r2SCAN+U ΔSCF, scaled to measurement gives SrLu2O4 [Pnma] an estimated energy of the first Ce³⁺ 4f–5d absorption band of 2.63 eV.
r2SCAN predicts that AgV2O6(0 1 1) surface [P-1] has a work function φ of 7.48 eV.